ReTe2, neutral Te vacancy (site 1 of 4) in a sheet, 36-atom cell by PBEsol (remark: doubtful) -> ionization potential 4.35 eV
rhombohedral SrPdGa2 (R-3m, rhombohedral) by PBEsol -> lattice constant a 4.305 Å, lattice constant c 16.49 Å, density 6.277 g/cm³, mean distance to the nearest neighbour 2.739 Å, shortest distance between two atoms 2.561 Å